Within MS-PBEl, AuCuIn [I4mm] (remark: doubtful: it includes the strain energy of another functional's geometry) is found to have an E_form of -0.09 eV per atom.
Within mBEEF, barium fluoride (Ba2F5) [Ibam, No. 72] (remark: doubtful: it includes the strain energy of another functional's geometry) is found to have an E_form of -3.55 eV per atom.
ordered Sr0.75Ca0.25O [Pm-3m, No. 221] was studied in DFT (LDA), where its E_form equals -3.09 eV per atom.
Rb2In2As2O [C2/m, No. 12] was studied in MACE-MPA-0 (machine-learned potential), where its E_form equals -0.76 eV per atom.
Within DFT-HSE06, BaVS3 [Cmc21] (remark: doubtful: it includes the strain energy of another functional's geometry) is found to have an E_form of -1.59 eV per atom.
Within r²SCAN-L, strontium palladium manganese germanide (SrPdMnGe2) [I-4m2, No. 119] (remark: doubtful: it includes the strain energy of another functional's geometry) is found to have an E_form of -0.57 eV per atom.
Within rVV10, a two-dimensional structure of scandium thallium sulfide (ScTl5S4) [C2/m, No. 12] (1 layer) is found to have an E_form of -0.73 eV per atom.
monoclinic aluminum niobate [C2/m, No. 12] was studied in DFT-r2SCAN, where its E_form equals -3.16 eV per atom.
Within HSE06+D3(BJ), MoVS3Se [Pm, No. 6] (remark: doubtful: it includes the strain energy of another functional's geometry) is found to have an E_form of -0.95 eV per atom.
Sc4IrCu2Al intermetallic [R-3m, No. 166] was studied in DFT-PBEsol, where its E_form equals -0.54 eV per atom.
Within PET-OMat-S (machine-learned potential), NaIBr3 [P-1, No. 2] is found to have an E_form of -0.82 eV per atom.
Within DFT-PBEsol, BaGa2B2O7 [R32, No. 155] is found to have an E_form of -2.40 eV per atom.
Within DFT-r2SCAN, lithium iron hafnium oxide (LiFeHf2O6) [R3, No. 146] (remark: doubtful: two programs disagree under PBEsol) is found to have an E_form of -2.92 eV per atom.
W3Se5Te [Cm] was studied in rev-vdW-DF2, where its E_form equals -0.46 eV per atom.
Sc4Sb3S [Cmmm, No. 65] was studied in DFT-PBEsol, where its E_form equals -1.19 eV per atom.
Within DFT-HSE06, NiAg7Au4In4 intermetallic [P-43m, No. 215] (remark: doubtful: it includes the strain energy of another functional's geometry) is found to have an E_form of -0.07 eV per atom.